{"compound": "(111)-oriented germanium in which every top surface atom carries one H atom", "system": "etch step (*Ge)GeH2Cl + HCl(g) → *GeH + GeH2Cl2(g) (HCl breaking the last Ge-Ge back bond), A_cell = 1.25 nm²", "method": "HSE06-D3(BJ)//r2SCAN+rVV10", "remark": "r2SCAN+rVV10 missed its lab check on barriers", "activation barrier (from the adsorbed state) [eV]": 1.83, "transition-state energy (relative to the separated reactants) [eV]": 1.56, "reverse barrier (from the adsorbed products) [eV]": 1.74}
{"compound": "HfZrO4", "space_group": "Pc", "system": "La on Hf's site next to Si on Hf's site, polar orthorhombic phase, Hf and Zr in alternate (001) planes, charge 0, spin 1/2, about C1 symmetry, nucleus: Zr with 7 O at 2.06 to 2.33 Å, 2.17 Å from the atom with the most spin", "method": "r2SCAN on HSE06 geometries", "remark": "a lower, rearranged state exists; the isotropic part is numerically unsure by about 3 MHz; the isotropic part lacks core polarization; in a test radical the isotropic part was over 25% off the all-electron value", "isotropic ⁹¹Zr hyperfine coupling a [MHz]": 0.32}
{"compound": "β-Si3N4(0001) with NH2 and NH coverages of 6.0 and 6.0 nm⁻²", "system": "band of the rock of NH2 bonded to Si (mixed with the Si-N stretch of NH2 bonded to Si; the higher in wavenumber of 2 such; 4 modes per cell) at the reacting site after the step N-MoF5* + NH3 → N-MoF4(NH2)* + HF (earlier: MoF6 binds at N-H and loses F as HF; one surface proton had also moved), 1.5 nm² per periodic cell", "method": "rev-vdW-DF2", "remark": "such values missed their lab check in r2SCAN+rVV10; the product may have lower forms; less sure, as it couples to atoms that were held", "harmonic wavenumber (intensity-weighted mean) [cm-1]": 867}
{"compound": "non-crystalline In-Ga oxide of metal composition In:Ga = 1:2", "system": "O atom (of a hydroxyl; neighbours In at 2.22 Å (which has 6 O), In at 2.24 Å (7 O), In at 2.35 Å (6 O); H at 0.984 Å; 0.98 Å from the defect) at interstitial H (charge +1; as a hydroxyl; nearest metals Ga at 2.4 Å, In at 2.6 Å, In at 2.7 Å, In at 2.9 Å and Ga at 3.1 Å), convolved with a 1 eV broadening function, energies calibrated on the observed peak of ZnO", "method": "r2SCAN with half a core hole", "remark": "not checked against measurements; a learned potential made the glass", "peak cross-section of the O K-edge absorption (1st of 3 peaks) [Mb]": 0.69, "peak cross-section of the O K-edge absorption (2nd of 3 peaks) [Mb]": 1.43, "peak cross-section of the O K-edge absorption (3rd of 3 peaks) [Mb]": 0.52}
{"compound": "amorphous In-Ga oxide (In:Ga = 1:5)", "system": "Ga atom (with a share of the trapped electrons; neighbours O at 1.97, 2.00, 2.08 and 2.10 Å; nearest metal Ga at 2.52 Å; 1.55 Å from the defect) at an O vacancy with one H 2.2 Å away (charge -1; as H on metal; the missing O was bonded to 3 Ga; the metals nearest to the vacant site are Ga at 1.5 Å, Ga at 1.6 Å, Ga at 2.2 Å, In at 3.2 Å and Ga at 3.4 Å)", "method": "HSE06 on r2SCAN geometries", "remark": "such values missed their lab check; a learned potential made the glass; metals trap two of the electrons, and in HSE06 such forms are almost never as stable as charge +1", "quadrupole coupling C_Q of ⁷¹Ga [MHz]": -13.2, "field-gradient asymmetry η": 0.57}
{"compound": "MgZnO2 in space group Pmc2₁ with 3.12% In substitution on the Mg sublattice, 6.6×10²⁰ cm⁻³", "system": "ordered-alloy model without spin-orbit coupling, periodic arrangement of neutral dopant atoms, undoped bulk r2SCAN cell dimensions", "method": "TASK on r2SCAN geometries", "remark": "not checked against measurements", "shift of the valence band edge on doping (aligned at the host's cores) [eV]": -0.015, "spectral weight kept by the valence band edge [%]": 98, "share of the valence band edge on In [%]": 0.1, "shift of the conduction band edge on doping (aligned at the host's cores) [eV]": -0.267, "spectral weight kept by the conduction band edge [%]": 90, "share of the conduction band edge on In [%]": 10}
{"compound": "first transition state in the aqueous cleavage of the Si-H bond of Si(SiH3)(OH)2-H (a cluster model of silicon) by HF2⁻ with NH4⁺", "system": "3 further explicit waters, etchant at 1 mol/L, its parts already together, associative path; at this point: Si-F forms", "method": "ωB97M-V/SMD//B3LYP-D4", "Si-H Wiberg bond order (bond to the leaving group)": 0.87, "intrinsic atomic orbital charge on the central Si [e]": 1.23, "intrinsic atomic orbital charge on the leaving H [e]": -0.20, "Si-F Wiberg bond order (forming bond)": 0.12}
{"compound": "clean C54-TiSi2(001)", "system": "surface Ti atom (bonded to H and 8 Si, and to C and Zn of the adsorbate; 0.1 Å above the adsorbate-free surface's top heavy atom; one of 2 alike) beside intact adsorbed ZnMe2, θ = 0.64 nm⁻²", "method": "r2SCAN ΔSCF on r2SCAN+rVV10 geometries", "remark": "its lab check passed, but had no case like this; the thin slab distorts; the surface is metastable, as it has a lower form", "core-level Ti 2p3/2 binding-energy shift (relative to the substrate's own line) [eV]": 0.74, "initial-state part of the Ti 2p3/2 shift (relative to the substrate's own line) [eV]": 1.13, "final-state (screening) part of the Ti 2p3/2 shift (relative to the substrate's own line) [eV]": -0.39}
{"compound": "zircon-type HfSiO4", "system": "Ti-for-Hf substitution, charge -1, spin 1/2, about D2d symmetry, nucleus: O with 1 Si at 1.61 Å, 1 Ti at 2.12 Å and 1 Hf at 2.20 Å, 2.12 Å from the atom with the most spin, mean of 4 alike", "method": "DD-PBE0 on HSE06 geometries", "isotropic ¹⁷O hyperfine coupling a [MHz]": 5.22, "axial ¹⁷O hyperfine coupling b (A∥ = a + 2b) [MHz]": -1.68, "quadrupole coupling eQVzz/h of ¹⁷O [MHz]": 3.01, "net spin on the atom (in its Voronoi cell) [electrons]": 0.017}
{"compound": "a free-standing (011) film of 8 cation layers cut from non-polar orthorhombic (Pbcn) HfO2", "system": "indexed on a 4.9 × 5.7 × 5.2 Å cell, with 3 H2O taken up on each face per 38 Å² cell", "method": "one-shot HSE06 on r2SCAN+rVV10 orbitals and geometries", "remark": "not checked against measurements; sensitive to the arrangement of H; the k-mesh can miss a band edge", "ionisation energy (mean of both faces) [eV]": 7.36, "electron affinity (mean of both faces) [eV]": 0.83, "computed band gap (counting any surface states) [eV]": 6.53}
{"compound": "amorphous oxide with a metal composition of In:Ga:Zn = 1:2:1", "system": "O atom (bonded to 1 In, 1 Ga and 1 Zn; 3.75 Å from the defect) at interstitial H (charge -1; as H on metal; nearest metals Zn at 1.6 Å, Ga at 1.9 Å, Ga at 3.0 Å, Ga at 3.1 Å and Ga at 3.2 Å)", "method": "LAK on r2SCAN geometries", "remark": "such values missed their lab check; a learned potential made the glass; usually not the lowest form at this charge", "quadrupole coupling C_Q of ¹⁷O [MHz]": 5.77}
{"compound": "Pd2Al3", "space_group": "No. 164", "system": "unsupported Ø 0.97 nm nanowire with [0001] axial orientation, made, wire stoichiometry Al14Pd10, 24 atoms in the 1D unit cell", "method": "DFT-r2SCAN", "remark": "this method missed its lab check on elements' work functions", "work function [eV]": 4.53}
{"compound": "amorphous oxide with a metal composition of In:Ga:Zn = 5:1:3", "system": "In atom (bonded to 6 O at 2.09 to 2.26 Å), melt-quench model no. 5, without defects", "method": "DFT-r2SCAN", "remark": "such values missed their lab check, which had only other elements; a learned potential made the glass", "quadrupole coupling C_Q of ¹¹⁵In [MHz]": -134, "field-gradient asymmetry η": 0.47}
{"compound": "alpha-quartz GeO2", "system": "Al-for-Ge substitution, charge 0, spin 1/2, about C1 symmetry, nucleus: O with 1 Al at 1.70 Å and 1 Ge at 1.71 Å, 2.77 Å from the atom with the most spin", "method": "DFT-HSE06", "remark": "HSE06, which gave the structure, may spread the hole too far", "net p spin on the atom (in its PAW sphere) [electrons]": 0.033}
{"compound": "free-standing (111) slab of polar orthorhombic (Pca21) ZrO2 with 6 cation layers", "system": "polarization along c, 1 OH⁻ added on the face P points toward and 1 H⁺ on the face it points away from, 2 La replacing Zr with 1 O vacancy per 46 Å² cell, dopants in the first cation layer of the face P points away from", "method": "LDA on r2SCAN+rVV10 geometries", "remark": "not checked against measurements; includes a lasting rearrangement of the host; sensitive to the arrangement of H", "change on doping in the vacuum-level step (polarization's positive face minus polarization's negative face) [eV]": 0.58}
{"compound": "F GB diffusion, Σ5 (001) twist boundary in fcc Rh", "method": "RPBE", "remark": "the same calculation in r2SCAN missed its lab check", "energy of the substitutional F above the most stable state of F there [eV]": 0.00, "energy of the pair of substitutional F and a vacancy on Rh sites above the most stable state of F there [eV]": 0.56, "energy of the interstitial F above the most stable state of F there [eV]": 0.58}